DFT results

AsCrO3 in Pnma was studied in r²SCAN+U, where its modulus of elasticity in shear equals 99 GPa and its elastic modulus (E) equals 248 GPa.